Simulation summary

tetragonal ScBiAl₂O₆ (space group P4/mmm) (in the LuBiAl₂O₆ lattice) was studied in GGA-PBEsol (remark: doubtful), where its direction-averaged hole mass mh (harmonic mean) equals 1.019 m₀.
orthorhombic AlB₃As₄ (space group Imm2) was studied in HSE06@PBE, where its calculated lowest direct bandgap equals 1.192 eV.
monoclinic KHAs₂O₆ (space group P2₁/c) ((100) in-plane biaxial strain of +1.2%) was studied in HSE06@PBE, where its calculated energy gap equals 4.51 eV.
Within GGA-PBE, CuAu-I ordered InGaAs₂ (uniaxial [110] strain of +1.5%) is found to have a volume per atom of 26.8 Å³/atom.
Within GFN1-xTB (tight binding), C (space group Fd-3m) (-1.5% biaxial strain in the (001) plane) is found to have a total energy per atom referenced to zero strain of 9.675 meV atom⁻¹ and a direction-averaged in-plane stress σip (positive for tension) of -18.96 GPa.
Within GGA-PBEsol, tetragonal Ca₃BN₃ (space group P4/mmm) is found to have a formation enthalpy of -1.19 eV/atom.
monoclinic HfZrN₂ (space group C2/m) (uniaxial [010] strain of -1.2%) was studied in CHGNet 0.3.0 (machine-learned potential), where its total energy per atom referenced to zero strain equals 0.611 meV atom⁻¹ and its σ_uniaxial (tensile > 0) equals -1.448 GPa.
hexagonal CuSn (space group P6/mmm) (biaxially strained by +2.4% in the (0001) plane, cell otherwise fixed) was studied in GGA-PBEsol, where its mean nearest-neighbour distance equals 2.749 angstrom, its shortest Sn nearest-neighbour distance equals 2.738 angstrom and its longest Sn bond length in the first coordination shell equals 3.162 angstrom.